r2SCAN+U run on SrV2(PO4)2·2H2O (space group C2/m) finished: calculated E_g^dir = 3.22 eV
HSE06 hybrid DFT run on C12H14CaN2O8 (space group C2/m) finished: calculated E_g^dir = 4.11 eV, calculated band-gap energy (incl. SOC) = 3.99 eV